First-principles data

Crystal & Symmetry & Case & Method & Remark & Result \\
\hline
gaseous MoCp2Br & - & name: bromobis(cyclopentadienyl)molybdenum & ωB97M-V//ωB97X-D3(BJ) & not checked against measurements & vertical first electron affinity 0.79 eV; adiabatic electron affinity (EA_a) 1.12 eV; vertical detachment energy (VDE) of the anion 1.41 eV \\
IGZO & R3m & As substituting for In, ordered approximant, 1e20 defects/cc, each with charge +2, excl. free-carrier scattering, directional avg. & PBEsol (partly with r2SCAN force constants) + T-matrix and Boltzmann transport & the same calculation in r2SCAN missed its lab check on dopants that give free carriers; the defect's scattering is probably a little low; the real, disordered material conducts heat much less well & lattice thermal conductivity at room temperature with defect scattering from force-constant changes only 20.4 W/mK \\
perovskite SrTiO$_{3}$:Hf (1 Hf_Ti per 4 f.u.) & - & (001)-oriented film clamped to a SrMoO$_{3}$ substrate lattice, P1 phase, pseudocubic axes with a ≤ b, monodomain at 0 K and fixed strain & LDA & the same calculation in r2SCAN+rVV10 missed its lab check; for one orientation of the dopants; seems to include a switch that may be irreversible; the cell is polar, so this may be a frozen ferroelectric's response; r2SCAN+rVV10 missed a lab check of how strain shifts anatase's soft mode; omits the quantum motion that keeps real SrTiO3 non-polar & out-of-plane induced polarization at 1 MV/cm (softer sense) 28.53 μC/cm2; out-of-plane energy storage density at 1 MV/cm (softer polarity) 4.72 J/cm³ \\
wurtzite GaN(0001) capacitor with B-terminated TiB$_{2}$(0001) electrodes under short-circuit boundary conditions & - & monodomain ferroelectric 8 cation layers thick, AlB$_{2}$-type TiB$_{2}$ constrained to its in-plane lattice, abrupt interfaces & LDA on r2SCAN+rVV10 geometries & the same calculation in r2SCAN+rVV10 missed its lab check; the electrode is strained by up to 5.2%; carriers spilled into the film in r2SCAN+rVV10, so barriers and fields reflect a pinned band edge, not the interface; includes any change in the interface's bonding & change in electron Schottky barrier height on polarization reversal (P away from minus toward the electrode) -1.32 eV \\
Al(CH$_{3}$)$_{2}$I on Mo(111) & - & - & optB88-vdW//rev-vdW-DF2 & the same calculation in rev-vdW-DF2 missed its lab check; some starts fell apart, so it may be short-lived & adsorption energy E$_{ads}$ (negative = bound) -3.39 eV; formation energy referenced to solid Al and gas-phase CH$_{4}$, HI and H$_{2}$ -3.32 eV \\
fluorine interstitial defect in a-In-Zn-O, In/Zn = 1/1 & - & -1 charge state, F as fluoride coordinated to In (2.02 Å) and Zn (2.05 Å) & r2SCAN & a learned potential made the glass & wavenumber of the highest harmonic normal mode of the defect in a frozen host 521 cm-1; Bader charge of that F -0.79 e \\
gas-phase reaction MoOCl2 → MoCl2 + O & - & - & a collision-limit estimate on ωB97M-V//PBE0-D3(BJ) with Lindemann falloff & not checked against measurements & upper-limit log10 k (k in s⁻¹) at 300 °C with 100 Pa of N$_{2}$ as bath gas -43.2 \\
the gas-phase dissociative ionization e⁻ + RuHF3 → RuF3⁺ + H + 2 e⁻ & - & - & B2GP-PLYP-D3(BJ)//ωB97X-D3(BJ) & not checked against measurements; a ground state's spin is unsure & 0 K thermochemical threshold energy 12.82 eV \\
SiO2 on the polar faces of 4H-SiC (model 3) & - & C atom (bonded to 4 Si at 1.83 to 2.06 Å; 1.8 Å from the defect's centre; 1.1 Å into the 4H-SiC from the interface at the Si face (0001) of 4H-SiC) at a Si dangling bond (backed by three C) (charge +1; 1.0 Å into the 4H-SiC from the interface at the Si face (0001) of 4H-SiC) in a stack & r2SCAN ΔSCF on HSE06 geometries & atoms' shifts narrowly missed their lab check; one small model of the interface & ΔE$_{B}$(C 1s) relative to the same atom in the defect-free system 0.97 eV \\
pristine Al-terminated (100) surface of CsCl-type IrAl & - & single primitive cell in the surface plane, no lateral supercell & PBEsol with spin–orbit coupling + Boltzmann transport & the same calculation in r2SCAN missed its lab check on pure metals & 1 − p, with p the Fuchs specularity parameter (0 for specular reflection) 0.054; surface-scattering contribution to the resistivity–thickness product per surface, thick-film limit 2.76 μΩ cm nm; diffuse scattering fraction 1 - p before relaxation (0 for specular scattering) 0.106; Δρ·d per surface, thick-film limit, p = 0 50.92 μΩ cm nm \\
Rh & Fm-3m & Cl trapped at a vacancy, vacancies in equilibrium, under 1 bar of Cl2, if no compound forms & r2SCAN+rVV10 on rescaled r2SCAN geometries & not checked against measurements & base-10 logarithm of the solid solubility of chlorine at 100 °C in atoms per matrix atom -38.9; base-10 logarithm of the solid solubility of chlorine at 400 °C in atoms per matrix atom -22.8; base-10 logarithm of the solid solubility of chlorine at 800 °C in atoms per matrix atom -15.3 \\
Si-terminated tetragonal MoSi$_{2}$(112) with adsorbed cyclo[CH$_{2}$CH$_{2}$CHCHCH] & - & - & rev-vdW-DF2 & this method missed its lab check; the surface itself rearranges & reaction energy of formation from gaseous CH$_{4}$ and gaseous H$_{2}$ 3.90 eV \\